According to r²SCAN, calcium cobalt oxide (CaCo2O4) (space group Cmcm) has a formation enthalpy of -1.79 eV per atom.
At the HSE06 level, lithium magnesium aluminum selenide (LiMg2AlSe4) (space group I-42m) shows a formation enthalpy of -1.32 eV per atom.
According to optB86b-vdW, OsRuTe2S2 (space group Pc) has a formation enthalpy of -0.29 eV per atom.
At the r²SCAN level, titanium zinc boride (Ti4ZnB4) (space group Immm) shows a formation enthalpy of -0.82 eV per atom.
At the r2SCAN+rVV10 level, indium(III) arsenide (space group Pnnm) shows a formation enthalpy of -0.29 eV per atom. In experiments on InAs (F-43m), the formation enthalpy is -58.6 kJ/mol (298 K).
At the r2SCAN+rVV10 level, lithium mercury tantalum sulfide (LiHgTaS4) (space group I-4) shows a formation enthalpy of -0.86 eV per atom.
According to r²SCAN, Mg3PN (space group Pm-3m) has a formation enthalpy of -0.89 eV per atom.
According to r²SCAN, lithium copper antimonide (LiCuSb) (space group F-43m) has a formation enthalpy of -0.35 eV per atom.
At the r2SCAN+U level, lithium vanadium oxide (LiVO2) (space group C2/m) shows a formation enthalpy of -2.48 eV per atom.
According to r²SCAN, SnV2O7 (space group Pa-3) has a formation enthalpy of -2.30 eV per atom.
According to r²SCAN, Ta2N (space group Pnnm) has a formation enthalpy of -1.00 eV per atom. Experimentally, Ta2N (phase not stated) has a formation enthalpy of -65 kcal/mol (298 K).
According to r2SCAN+rVV10, zinc gallium telluride (Zn9Ga4Te11) (space group Pmm2) has a formation enthalpy of -0.45 eV per atom.